Simulation summary

We ran PET-OMAD-S (machine-learned potential) on a neutral barium vacancy (V_Ba) (next to 10 Ga and 2 Sn) in Ba2Ga3Sn (Pmm2) (24-atom cell, from the pure elements) and found that its E_f is 2.40 eV.

We ran r2SCAN+D3(BJ) on a neutral Te vacancy (site 3 of 5) in TiPt4Se5Te5 (P3m1) (45-atom cell, from the pure elements) and found that its E_f is 1.57 eV.

When the neutral gallium self-interstitial (Ga_i) in AgGaTe2 (P-4m2) (32-atom cell, from the pure elements) is calculated with mBEEF (remark: doubtful: it includes the strain energy of another functional's geometry), the E_f is 1.29 eV.

We ran GGA-PBEsol on a neutral Ta-on-Sn antisite in Ti2TaSn (P42/mmc) (32-atom cell, from the pure elements) and found that its E_f is 0.36 eV.

We ran HSE06 on neutral boron at an interstitial site (B_i) in La2Au7Al3 (P2/m) (24-atom cell, from the pure elements) (remark: doubtful: it includes the strain energy of another functional's geometry) and found that its E_f is 1.96 eV.

We ran r2SCAN+SOC on a neutral boron vacancy (V_B) in W3B2 (P4/mbm) (30-atom cell, W-rich) and found that its E_f is 0.31 eV.

When a neutral chlorine vacancy (V_Cl) (2-fold site) in PbCdOCl2 (P21/c) (40-atom cell, from the pure elements) is calculated with r²SCAN, the E_f is 3.62 eV.

When a neutral yttrium-on-magnesium antisite (Y_Mg) (site 1 of 3) in CaMg5Y4 (P4/mmm) (40-atom cell, from the pure elements) is calculated with r²SCAN, the E_f is 0.94 eV.